DFT results

At the r2SCAN+rVV10 level, a surface N atom (bonded to 2 H and Al, and to Ga of the adsorbate; accepting 2 H bonds from N, donating 2 H bonds to N; 0.1 Å above the adsorbate-free surface's top heavy atom) beside intact adsorbed GaMe3 on (0001) face of AlN with three quarters of its outermost aluminum atoms bound to NH2 and the remainder to NH3 (coverage 1.00 per nm²) (remark: the slab has an unscreened polarization field) shows a shortest bond length N-H of 1.02 Å, a longest bond length N-H of 1.04 Å, a bond length N-Al of 1.94 Å, a bond length N-Ga (to the adsorbate) of 2.31 Å, a shortest hydrogen-bond length from H to its acceptor (accepted from N) of 2.12 Å and a shortest hydrogen-bond length from H to its acceptor (donated to N) of 1.94 Å.